{"formula": "monoclinic gallium sesquioxide", "case": "defect pair of substitutional carbon on the oxygen site and substitutional iron on the gallium site, charge +3, spin 2, on the Ga site with 6 O at a mean 2.00 Å and the O site with 3 Ga at a mean 1.87 Å, about Cs symmetry", "xc": "r2SCAN on HSE06 geometries", "N↑ − N↓ summed over all C atoms [electrons]": -0.01, "N↑ − N↓ summed over all Fe atoms [electrons]": 3.58, "N↑ − N↓ summed over all Ga atoms [electrons]": 0.05, "N↑ − N↓ summed over all O atoms [electrons]": 0.38}
{"formula": "4H-carborundum", "sg": "P6₃mc", "case": "defect pair of substitutional fluorine on the carbon site and a silicon-on-carbon antisite defect, 4H host, spin-1/2 pair with charge 0 on two quasi-cubic carbon sites, roughly C1 symmetry", "xc": "HSE06", "N↑ − N↓ summed over all C atoms [electrons]": 0.25, "N↑ − N↓ summed over all F atoms [electrons]": 0.06, "N↑ − N↓ summed over all Si atoms [electrons]": 0.68}
{"formula": "HfZrO₄ (hafnium zirconate)", "sg": "Pc", "case": "defect pair of substitutional carbon on the oxygen site and substitutional silicon on the hafnium site, polar orthorhombic phase, alternating Hf/Zr (001) layers, charge state -1, S = 1/2, O site coordinated by 2 Hf and 2 Zr (average distance 2.19 Å), approximately C1 symmetry", "xc": "PBEsol on HSE06 geometries", "remark": "this charge is never the stable one", "N↑ − N↓ summed over all C atoms [electrons]": 0.65, "N↑ − N↓ summed over all Hf atoms [electrons]": 0.04, "N↑ − N↓ summed over all O atoms [electrons]": 0.22, "N↑ − N↓ summed over all Si atoms [electrons]": 0.00, "N↑ − N↓ summed over all Zr atoms [electrons]": 0.09}
{"formula": "monoclinic ZrO2", "sg": "P21/c", "case": "C on O's site next to Si on Zr's site, charge +1, spin 1/2, on the O site with 4 Zr at a mean 2.21 Å, about C1 symmetry", "xc": "r2SCAN on HSE06 geometries", "remark": "this charge is never the stable one", "N↑ − N↓ summed over all C atoms [electrons]": 0.72, "N↑ − N↓ summed over all O atoms [electrons]": 0.22, "N↑ − N↓ summed over all Si atoms [electrons]": 0.02, "N↑ − N↓ summed over all Zr atoms [electrons]": 0.04}
{"formula": "monoclinic HfO2", "sg": "P21/c", "case": "C on O's site next to Zr on Hf's site, charge -1, spin 1/2, on the O site with 4 Hf at a mean 2.20 Å, about C1 symmetry", "xc": "HSE06", "remark": "this charge is never the stable one", "N↑ − N↓ summed over all C atoms [electrons]": 0.70, "N↑ − N↓ summed over all Hf atoms [electrons]": 0.09, "N↑ − N↓ summed over all O atoms [electrons]": 0.18, "N↑ − N↓ summed over all Zr atoms [electrons]": 0.03}
{"formula": "C", "sg": "Fd-3m", "case": "In on C's site, charge 0, spin 1/2, about C3v symmetry", "xc": "HSE06", "N↑ − N↓ summed over all C atoms [electrons]": 0.92, "N↑ − N↓ summed over all In atoms [electrons]": 0.08}
{"formula": "Si (elemental silicon)", "case": "defect pair of carbon at a substitutional site and indium at a substitutional site, Q = 0, S = 1/2, point group ~Cs", "xc": "HSE06", "remark": "the cell is far too small for this state", "N↑ − N↓ summed over all C atoms [electrons]": 0.01, "N↑ − N↓ summed over all In atoms [electrons]": 0.06, "N↑ − N↓ summed over all Si atoms [electrons]": 0.93}